Simulation summary

RbGeSiH [P3m1, trigonal]; DFT-r2SCAN; enthalpy of formation: -0.2 eV/atom
rubidium mercury oxide Rb2HgO2 [R-3m, rhombohedral]; DFT-r2SCAN; enthalpy of formation: -1.1 eV/atom
LiCuPdO2 [Cmcm]; DFT-r2SCAN; enthalpy of formation: -1.0 eV/atom
Ta2N3 [P-4m2]; DFT-PBEsol; enthalpy of formation: -1.2 eV/atom
Na3BP2 [P21/c, monoclinic]; r2SCAN+rVV10; enthalpy of formation: -0.5 eV/atom
ScZrCo intermetallic [Fmmm, orthorhombic]; DFT-r2SCAN; enthalpy of formation: -0.1 eV/atom
InPS4 [I-4, tetragonal]; r2SCAN+rVV10; enthalpy of formation: -0.5 eV/atom
cubic CsPbCl3 [Pm-3m]; DFT-r2SCAN; enthalpy of formation: -1.8 eV/atom
NdRu2B2 [Fddd]; DFT-r2SCAN; enthalpy of formation: -0.6 eV/atom
barium silver germanide BaAg2Ge2 [I4/mmm, tetragonal]; DFT-PBEsol; enthalpy of formation: -0.4 eV/atom
lutetium niobium oxide Lu4Nb2O11 [R32, rhombohedral]; DFT-r2SCAN; enthalpy of formation: -3.4 eV/atom
lead chromium selenide PbCr2Se4 [P2/m, monoclinic]; DFT-r2SCAN; enthalpy of formation: -0.7 eV/atom